First-principles data

| formula | space group | system | theory | remark | result |
|---|---|---|---|---|---|
| CdMg$_4$S$_2$Se$_3$ | I$\bar{4}$m2 | - | r2SCAN-L | doubtful | hole eff. mass (directional harmonic avg.) 0.753 m0 |
| InAl$_4$AsPSb$_3$ | P1 | - | DFT (PBEsol) | - | volume 26.8 Å^3/atom |
| Zr$_2$S | P6$_3$/mmc | at 5 GPa | OFR2 | - | volume 19.3 Å^3/atom |
| Pd$_6$NiAg | P4/mmm | +1% uniaxial strain along [001], other dimensions held | WC | - | calculated electronic band gap 0.00 eV |
| MgCu$_5$O$_6$ | P4mm | at 3 GPa | r2SCAN+rVV10 | - | calculated electronic band gap 0.00 eV |
| ordered Bi$_2$S$_{0.5}$Te$_{2.5}$ | Cm | - | r2SCAN+D3(BJ) | - | shortest Te nearest-neighbour distance 3.040 angstrom; maximum first-shell Te–neighbour separation r$_{max}$ 3.309 angstrom |
| MnFe$_4$Al$_3$ | P4/mmm | +1% uniaxial strain along [001] | DFT (PBEsol) | - | lattice constant a 2.795 angstrom; lattice parameter c 11.50 angstrom; mass per unit volume 6.640 g/cc; average nearest-neighbour interatomic distance 2.423 angstrom; shortest Fe nearest-neighbour distance 2.387 angstrom; maximum first-shell Fe–neighbour separation r$_{max}$ 2.964 angstrom |
| Pb4Po3Te | Pm-3m | - | DFT (PBEsol) | - | Poisson's ratio (Voigt–Reuss–Hill average) 0.255; polycrystalline longitudinal sound velocity 2.858 km s⁻¹; aggregate shear-wave velocity V$_S$ 1.638 km s⁻¹; elastic Debye temperature θ$_D$ 165.6 K |
| KTlI$_2$ | R$\bar{3}$m | at 8 GPa | vdW-DF-cx | - | hole eff. mass (directional harmonic avg.) 0.509 m0 |
| Fe$_5$Al | C2/m | no spin | r2SCAN meta-GGA | - | volume 10.5 Å^3/atom |
| Nb$_4$ZnSnC$_2$ | P$\bar{6}$m2 | - | DFT (PBEsol) | - | electronic density of states near the Fermi level (within about 0.2 eV) 0.497 states/eV per atom |
| Zr6FeSb2 | P-62m | - | r2SCAN+rVV10 | doubtful: it includes the strain energy of another functional's geometry | E$_{form}$ -0.54 eV per atom |